Computed values

[B2GP-PLYP-D3(BJ)//ωB97X-D3(BJ)] gaseous SO2(OH), name: hydroxodioxosulfur (remark: not checked against measurements): VIE = 10.79 eV, adiabatic ionization energy = 9.54 eV, E(neutral) − E(anion) with both at the neutral equilibrium geometry = 2.30 eV, electron affinity E(optimized neutral) − E(optimized anion) = 3.21 eV, first VDE of the corresponding monoanion = 3.90 eV
[PBEsol ΔSCF on r2SCAN+rVV10 geometries] β-Si3N4(0001) with 6.0 NH2 and 6.0 NH per nm², Al atom (in AlClH2N; bonded to N and Cl, and to 3 N of the surface) of the adsorbed product of the step N-AlMeCl* + NH3 → N-AlCl(NH2)* + CH4 (earlier: AlMe2Cl monomer binds at N-H and loses Me as CH4), coverage 0.67 per nm² (remark: its lab check passed, but had no case like this; its calibration, in a metal, may not carry over; the product may have lower forms): binding energy E_b of the aluminum 2p3/2 level with respect to the vacuum level of the surface without adsorbates (calibrated to one measured line) = 77.40 eV
[transition-state theory with Eckart tunneling on PBE0-D3(BJ)//ωB97X-D3(BJ)] the gas-phase silylation TaF5 + Si2Cl6 → Ta(SiCl3)F4 + SiCl3F (remark: not checked against measurements): decadic logarithm of the reaction rate constant in cm³ per molecule per second at 100 °C in the high-pressure limit = -33.7, decadic logarithm of the reaction rate constant in cm³ per molecule per second at 200 °C in the high-pressure limit = -29.8, decadic logarithm of the reaction rate constant in cm³ per molecule per second at 300 °C in the high-pressure limit = -27.3, decadic logarithm of the reaction rate constant in cm³ per molecule per second at 400 °C in the high-pressure limit = -25.4
[LAK on r2SCAN geometries] amorphous Ga2O3, Ga atom (bonded to 5 O; 3.40 Å from the defect) at interstitial H (charge +1; as a hydroxyl; nearest metals Ga at 2.4 Å, Ga at 2.5 Å, Ga at 2.7 Å, Ga at 3.1 Å and Ga at 3.3 Å) (remark: such values missed their lab check; a learned potential made the glass; includes a lasting rearrangement of the glass): nuclear quadrupole coupling constant C_Q of ⁷¹Ga = 17.8 MHz
[RPBE on rescaled rev-vdW-DF2 geometries] Ta in place of one Rh atom 1.2 Å below the Rh(110) surface (remark: the same calculation in rev-vdW-DF2 missed its lab check on pure metals): E_sub (Ta replacing Rh, solid Ta and Rh as references) = -2.33 eV, E_seg (vs. equivalent site 5.2 Å deep, negative when this site is preferred) = -0.22 eV
[transition-state theory on HSE06-D3(BJ)//r2SCAN+rVV10] clean Si(001)-(2×1), reaction SiH3Cl(g) → SiH2Cl* + H* (dissociative adsorption) at the two atoms of one dimer (bare Si and bare Si), 2.36 nm² slab cell (remark: r2SCAN+rVV10 missed its lab check on barriers): log10 k (s⁻¹) for barrier crossing from the adsorbed state, 800 °C = 11.5, log10 k (s⁻¹) for barrier crossing from the adsorbed state, 1000 °C = 11.6
[ωB97M-V//r2SCAN+rVV10] methylated a-SiO2 (SiOCH model) with 2.8 Si-CH3 and 1.4 OH per nm², reaction BuCHCH2 → C6H12(CH3)* (in which the surface's Si-C bond parts, with what it took from the surface in brackets; BuCHCH2 = 1-hexene), lateral cell area: 1.45 nm² (remark: not checked against measurements; one patch of a glass that a learned potential made; the slab may have a lower form): energy change of reaction from isolated reactants to adsorbed products = -1.20 eV
[LDA on r2SCAN+rVV10 geometries] unsupported 6-cation-layer (001) slab cleaved from ferroelectric o-ZrO2 (Pca21), polar axis along c, clean surfaces, labeled by the as-cut polarization (remark: not checked against measurements; the film left that phase as it relaxed, and what it became depends on the search): surface excess energy per unit area relative to the parent crystal, averaged over both sides = 1.928 J m⁻², ΔE_tot w.r.t. the bulk P21/c phase = 575.4 meV per cation, vacuum level (VL) offset of the +P face with respect to the −P face = 0.00 eV
[r2SCAN+rVV10] bare C54-TiSi2(001), O atom (bonded to N, and to Ti of the surface) of intact adsorbed NO, coverage 0.64 per nm² (remark: the thin slab distorts; the surface is metastable, as it has a lower form; at best metastable, as a reacted form is lower): r(O-N) = 1.39 Å, length of the O-Ti bond to the substrate = 1.93 Å, height above the topmost non-hydrogen atom of the adsorbate-free surface = 1.9 Å
[r2SCAN+rVV10] clean TiO2-terminated (001) surface of tetragonal SrTiO3, etch step *TiF + HF(g) → *TiF-F + H (on 1 O) (HF splitting its H-F bond; once the site has reacted with 1 HF), lateral cell area of 1.21 nm² (remark: not checked against measurements; a barrierless path may exist; a higher saddle may lie on the way; a lower path may exist; a surface atom is also pulled from its site): activation energy from the adsorbed state = 1.05 eV, E_TS − E_separated reactants = 0.02 eV, E_b,rev = 0.82 eV
[RPBE] TiN(100)-supported Mo_4 cluster (bare support), most stable cluster geometry obtained, surface reaction not included (remark: the same calculation in r2SCAN+rVV10 missed its lab check): per-atom dissociation energy of the supported cluster into isolated adatoms = 2.01 eV, energy required to detach a single atom from the cluster onto the bare surface as an isolated adatom = 3.41 eV, E_form per atom (vs. bulk metal) = 1.95 eV, binding energy per atom relative to free atoms (positive = bound) = 3.70 eV, reaction energy for dissociation into adsorbed fragments of 2 and 2 atoms = 2.91 eV
[r2SCAN+rVV10] hydroxylated monoclinic HfO2(-111), with 2.3 terminal OH and 2.3 bridging OH per nm², after adsorbing 4.6 HF per nm², 1.31 nm² cell (remark: a rebuilt layer, which a real surface needn't reach; from a provisional projection): mean F-Hf ICOHP for added F bonded to 1 Hf = -4.53 eV, ⟨ICOBI⟩(F–Hf), added F, CN_Hf = 1 = 0.47
[BEEF-vdW on rescaled rev-vdW-DF2 geometries] Al/Ru-terminated RuAl(110) with one outermost Al atom replaced by Br, optimized geometry has Br off its nominal site (remark: the same calculation in rev-vdW-DF2 missed its lab check on pure metals): incorporation energy of Br in place of Al (Br supplied by gaseous HBr minus ½ H2, displaced atom going to crystalline Al) = 1.12 eV, E_seg (vs. equivalent site 4.2 Å deep, negative when this site is preferred) = -3.60 eV
[harmonic transition-state theory on r2SCAN+rVV10//rev-vdW-DF2] elementary step HCl* → Cl* + H* on O/Mo(110) (O precoverage 10.7 nm⁻²), simulation cell of 1.12 nm² in the surface plane (remark: the same calculation in rev-vdW-DF2 missed its lab check on clean surfaces' barriers; the layer rearranges into a lower form than its reference; the layer has a lower arrangement that the search missed; the saddle is mainly another motion than the bond's breaking): 300 °C reverse rate constant per site at unit coverages, log10(k/s⁻¹) = -4.9
[LAK on r2SCAN geometries] amorphous InGaZnO4 with a low mass density of 5.53 g cm⁻³, Zn atom (neighbours O at 1.87, 1.91, 2.09 and 2.35 Å; H at 1.82 Å; nearest metal Ga at 3.08 Å; 1.82 Å from the defect) at interstitial H (charge 0; as H on metal; nearest metals Zn at 1.8 Å, Zn at 1.8 Å, Zn at 3.4 Å, Zn at 3.4 Å and Ga at 3.5 Å) (remark: a learned potential made the glass; this form is never the stable one in HSE06): s-like net spin within the atom's PAW radius = -0.012 electrons, l = 1 projected spin population in the atom's PAW augmentation sphere = 0.009 electrons, d component of the site-projected spin magnetisation (PAW sphere) = 0.067 electrons
[LC-ωPBE-D3(BJ)/SMD//B3LYP-D4] Si-O bond cleavage in Si(OCH3)2(CH2CH2CH3)-OCH3 by OH⁻ in aqueous solution, associative pathway, 3 additional explicit waters, etchant concentration 1 mol/L (remark: this method missed its lab check): ΔG of the reactant complex vs. separated reactants (25 °C) = 41.6 kJ/mol, ΔG of TS1 for Si-O bond formation at 25 °C with respect to the separate reactants = 88.2 kJ/mol, ΔG_IM relative to the sum of the isolated reactants (adduct intermediate, T = 25 °C) = 41.7 kJ/mol, ΔG(separated reactants → TS2) for Si–O bond cleavage with transfer of hydrogen at 25 °C = 66.3 kJ/mol, ΔG of the product complex vs. separated reactants (25 °C) = 1.4 kJ/mol